DFT results

Within DFT (r2SCAN), Pd substituting for Ag in chalcopyrite AgAlSe2 (I-42d) (1 in 10) is found to have a substitutional energy of 0.80 eV.

Within SCAN, neutral interstitial Sn in trigonal ordered SnS₁.₅Te₀.₅ (P3m1, #156) (24-atom cell, chemical potentials of the pure elements) (remark: doubtful: it includes the strain energy of another functional's geometry) is found to have a formation enthalpy of 0.33 eV.

tetragonal TaRu₃Ge₂ (P4/mmm, #123) was studied in DFT-PBEsol, where its lowest q = 0 optical phonon frequency ν_opt (minus sign if imaginary) equals 86.84 cm^-1.

Within optB86b-vdW, SrIr2B2 (Fddd) is found to have a mean density of states in a window of roughly ±0.4 eV centred on EF of 0.195 states/eV per atom.

orthorhombic AgCu₅ (Cmmm, #65) was studied in DFT (LDA) (remark: doubtful: it includes the strain energy of another functional's geometry), where its formation enthalpy equals 0.09 eV/atom.

TiAuAl (F-43m) was studied in hybrid DFT (HSE06), where its V/N equals 18.5 Å3/atom.

Within PET-MAD-S 1.6 (machine-learned potential), orthorhombic Cd₃Zn₂SeTe₄ (Imm2, #44) is found to have a formation enthalpy of -0.61 eV/atom.

Within DFT (r2SCAN), the (11-20) surface of Cd2Hg2STe3 (R3m) (6.7 Å film) is found to have a calculated energy band gap of 1.26 eV.

The (110) face of monoclinic Sc₄CoSb (C2/c, #15) (film thickness 12.8 Å) was studied in r²SCAN+rVV10, where its workfunction equals 3.66 eV.

The (110) face of monoclinic Sc₆As₂S (C2/m, #12) (film thickness 3.5 Å) was studied in optPBE-vdW, where its workfunction equals 3.17 eV.

Within hybrid DFT (HSE06), orthorhombic NbAu₂ (Cmcm, #63) (remark: doubtful: it includes the strain energy of another functional's geometry) is found to have a formation enthalpy of -0.09 eV/atom.

A (110) film of Y5RuCu4 (about 7 Å thick, with Pd for the outermost Cu) was studied in DFT-PBEsol, where its ⟨dNN⟩ equals 2.862 Å, its thickness between the outermost atoms equals 4.959 Å and its distance from a substituted site to the nearest host atom in the film equals 2.801 Å.

La on the Sc site (8-fold site) in rhombohedral Sc₃Pd₄Ag (R3̄m, #166) (1 in every 12 substituted) was studied in DFT (r2SCAN), where its mean density of states in a window of roughly ±0.4 eV centred on EF equals 0.553 states/eV per atom.

Within DFT-PBEsol, a neutral Ge vacancy (site 5 of 5) in tetragonal ordered Sn₀.₁Ge₀.₉ (I4̄m2, #119) (30 atoms/cell) is found to have a mean density of states in a window of roughly ±0.4 eV centred on EF of 0.215 states/eV per atom.

The (010) surface of NiAsS (Pca21) (16.8 Å film) was studied in BEEF-vdW, where its mean density of states in a window of roughly ±0.2 eV centred on EF equals 0.619 states/eV per atom.

Within DFT-PBEsol, the (100) face of orthorhombic Ag₃PTe₄ (Pmn2₁, #31) (film thickness 4.3 Å) is found to have an E_surf of 0.41 J m⁻².

Within hybrid DFT (HSE06), a neutral Sn-on-Mg antisite (13-fold site) in Mg6CoSn2 (P-62m) (27-atom cell, from the pure elements) (remark: doubtful: it includes the strain energy of another functional's geometry) is found to have a formation enthalpy of -1.08 eV.

Within DFT (LDA), a neutral Rh vacancy (8-fold site) in tetragonal Rh₃CuAl₂ (P4/mmm, #123) (24-atom cell, chemical potentials of the pure elements) (remark: doubtful: it includes the strain energy of another functional's geometry) is found to have a formation enthalpy of 1.71 eV.

The (001) face of monoclinic VSiO₃ (C2/c, #15) (film thickness 9.9 Å) was studied in DFT (r2SCAN) (remark: not the ground state), where its magnetic moment per atom equals 0.50 Bohr magnetons per atom.

The (100) face of tetragonal Hf₂In₅ (P4/mbm, #127) (film thickness 10.2 Å) was studied in DFT-PBEsol, where its workfunction equals 3.84 eV.

The (110) face of tetragonal Zr₂Ag₃ (I4/mmm, #139) (film thickness 7.1 Å) was studied in DFT (r2SCAN), where its E_surf equals 1.52 J m⁻².

Neutral antisite Pt on the Ga sublattice (site 2 of 3) in tetragonal Ca₂PtZn₃Ga₄ (P4̄m2, #115) (30-atom cell, chemical potentials of the pure elements) was studied in DFT (r2SCAN), where its formation enthalpy equals -1.04 eV.

Within DFT-PBEsol, triclinic In₂B₂As₃Sb (P1, #1) is found to have a V/N of 21.0 Å3/atom.

Within r²SCAN+D4, monoclinic ordered Cd₀.₅Zn₀.₅S (Cm, #8) is found to have a calculated minimum direct energy gap of 1.968 eV.

Within DFT (r2SCAN), a neutral Ir vacancy in orthorhombic Y₂IrNiAl (Imm2, #44) (30 atoms/cell) is found to have an avg. 1NN radial relaxation around the defect (+ outward, − inward) of 0.027 Å and a maximum host-atom displacement of 0.080 Å.

Within r²SCAN+SOC, Pd on the Ag site in orthorhombic Sc₅Co₂Ag (Fmmm, #69) (1 in every 4 substituted) (remark: doubtful: it includes the strain energy of another functional's geometry) is found to have a substitutional energy of -1.26 eV.

Within mBEEF, cubic V₁₂Co₃Pd (Fm3̄, #202) is found to have a mean density of states in a window of roughly ±0.4 eV centred on EF of 1.071 states/eV per atom.

Within r²SCAN+rVV10, Zr on the W site in 2H-WS₂ (P6₃/mmc, #194) (1 in every 8 substituted) is found to have a substitutional energy of -0.67 eV.

Within DFT (r2SCAN), perovskite KNiF₃ is found to have a largest local magnetic moment (spin contribution) of 1.702 μ_B. In experiments on it, the ordered moment is 2.2 μB (cubic, for Ni, 4.2 K).

Within DFT (r2SCAN), the (100) face of monoclinic FeIr₂Ni₈ (C2/m, #12) (film thickness 12.3 Å) is found to have a workfunction of 4.77 eV.

Within hybrid DFT (HSE06), monoclinic SnGe₂ZnO₄ (Pm, #6) is found to have a calculated energy band gap of 1.79 eV.

Within DFT (r2SCAN), Sc2Al3SiGe (Cm) is found to have a mean density of states in a window of roughly ±0.4 eV centred on EF of 0.290 states/eV per atom, a shear modulus (VRH average) of 72.09 GPa, a Hill-averaged Young's modulus of 173.7 GPa, a Sc₂Al₃Ge₂–Sc₂Al₃Si₂ mixing energy (C2/m endmembers as reference) of 2.965 meV atom⁻¹, a Hill-averaged Poisson ratio of 0.204 and a longitudinal acoustic velocity (polycrystalline average) of 7.211 km s⁻¹.